Simulation summary

formula; method; remark; σ(E_2OH − E_molecular) at sites beside voids [eV]
a-Ga₂O₃ + 1 H2O (incorporated molecularly or as 2 OH); r2SCAN; "a learned potential made the glass; not checked against measurements, and a related check on crystals missed"; 0.33